Simulation summary

| compound | case | method | remark | ¹⁷O isotropic hfcc [MHz] | principal ¹⁷O HFCC (smallest in magnitude) [MHz] | intermediate-magnitude principal value of the ¹⁷O hyperfine tensor [MHz] | ¹⁷O hyperfine coupling Azz (largest-magnitude principal value) [MHz] |
|---|---|---|---|---|---|---|---|
| InGaZnO₄ (amorphous, low density, 5.53 g/cm³) | O atom (neighbours Zn at 1.95 Å (which has 4 O), Zn at 1.99 Å (5 O), In at 2.04 Å (5 O); 4.35 Å from the defect) at an O vacancy (charge +1; the missing O was bonded to 3 In and 1 Ga; nearest metals Ga at 2.2 Å, In at 2.3 Å, In at 2.4 Å, In at 2.8 Å and In at 3.0 Å) | HSE06 on r2SCAN geometries | not checked against measurements; a learned potential made the glass; this form is never the stable one in HSE06 | -30.3 | -14.2 | -15.4 | -61.3 |